LAK on r2SCAN geometries gives an O atom (bonded to 2 In and 1 Ga; to 2 In, 1 Ga and 1 Zn without the defect; 3.48 Å from the defect) at an O vacancy (charge +2; the missing O was bonded to 1 In, 1 Ga and 2 Zn; nearest metals Zn at 2.0 Å, Zn at 2.3 Å, In at 2.6 Å, Ga at 2.6 Å and In at 3.3 Å) in In-Ga-Zn oxide (amorphous, 3:1:2 metal atomic ratio) (remark: such values missed their lab check; a learned potential made the glass) a NQCC C_Q for ¹⁷O of 4.74 MHz.

r2SCAN predicts that an O atom (bonded to 1 In and 3 Zn; 2.45 Å from the defect) at interstitial H (charge -1; as H on metal; nearest metals Zn at 1.7 Å, Zn at 1.7 Å, Zn at 2.5 Å, Zn at 2.7 Å and Zn at 2.8 Å) in amorphous oxide of In and Zn in the atomic ratio 1:3 (remark: such values missed their lab check; a learned potential made the glass; usually not the lowest form at this charge; the sign means little, as η is near 1) has a NQCC C_Q for ¹⁷O of 2.73 MHz and an EFG tensor asymmetry of 0.94.

r2SCAN with semicore states gives an O atom (bonded to 2 In, 1 Ga and 1 Zn at 1.82 to 2.34 Å) in amorphous In-Ga-Zn oxide (In:Ga:Zn = 3:2:1) (defect-free, quenched sample 1) (remark: such values missed their lab check; a learned potential made the glass) a NQCC C_Q for ¹⁷O of -3.09 MHz.

r2SCAN gives an O atom (bonded to 2 Ga and 2 Zn; 3.01 Å from the defect) at an O vacancy (charge 0; the missing O was bonded to 1 In and 2 Ga; nearest metals Ga at 1.5 Å, Ga at 1.7 Å, In at 2.4 Å, In at 3.2 Å and Ga at 3.6 Å) in a-InGaZnO₄ (cooling rate 3 K/ps) (remark: such values missed their lab check; a learned potential made the glass) a NQCC C_Q for ¹⁷O of -2.58 MHz and an EFG tensor asymmetry of 0.12.

r2SCAN gives an O atom (bonded to 1 In and 3 Zn; 2.64 Å from the defect) (the lower in coupling of 2 such) at an O vacancy holding one H (charge -1; as H on metal; the missing O was bonded to 2 In and 2 Zn; nearest metals Zn at 1.9 Å, Zn at 2.0 Å, In at 2.2 Å, In at 2.4 Å and Zn at 3.3 Å) in amorphous oxide of In and Zn in the atomic ratio 1:2 (remark: such values missed their lab check; a learned potential made the glass; it may ionize in a larger cell; metals trap two of the electrons, and in HSE06 such forms are almost never as stable as charge +1) a NQCC C_Q for ¹⁷O of 2.44 MHz and an EFG tensor asymmetry of 0.33.

r2SCAN predicts that an O atom (bonded to 1 Ga and 3 Zn; 2.68 Å from the defect) at an O vacancy holding one H (charge -1; as H on metal; the missing O was bonded to 3 Ga; nearest metals Ga at 1.8 Å, Ga at 1.9 Å, Ga at 2.3 Å, Zn at 3.1 Å and Zn at 3.2 Å) in amorphous oxide of Ga and Zn in the atomic ratio 1:1 (remark: such values missed their lab check; a learned potential made the glass; metals trap two of the electrons, and in HSE06 such forms are almost never as stable as charge +1) has a NQCC C_Q for ¹⁷O of 2.49 MHz and an EFG tensor asymmetry of 0.69.

LAK on r2SCAN geometries gives an O atom (bonded to 3 In at 2.09 to 2.15 Å) (the higher in coupling of 2 such) in In-Ga-Zn oxide (amorphous, 4:2:3 metal atomic ratio) (defect-free, quenched sample 3) (remark: such values missed their lab check; a learned potential made the glass) a NQCC C_Q for ¹⁷O of 5.02 MHz.

LAK on r2SCAN geometries predicts that an O atom (bonded to 3 Zn at 1.86 to 1.92 Å) (the higher in coupling of 2 such) in In-Ga-Zn oxide (amorphous, 1:3:6 metal atomic ratio) (defect-free, quenched sample 1) (remark: such values missed their lab check; a learned potential made the glass) has a NQCC C_Q for ¹⁷O of 4.14 MHz.